Calculated properties

According to rev-vdW-DF2, the band of the antisymmetric Si-O stretch of O bonded to two Si (one mode per cell) at the reacting site before the step O-SiMe3* + BCl3 → O-BCl2* + SiMe3Cl (earlier: SiMe3(NMe2) binds at O-H and loses NMe2 as HNMe2) on α-cristobalite SiO2(101) surface with 4.9 single silanol groups per nm² (in-plane cell area of 1.6 nm²) has a mean length of the stretching bonds of 1.640 Å.